Crystal & Space group & Theory & Remark & Energy of mixing from HfSiC2 and HfTiC2 in the P3m1 structure [meV/atom] \\
\hline
trigonal Hf3TiSi2C6 & P31m & DFT (PBE) & doubtful: it includes the strain energy of another functional's geometry & 54.58 \\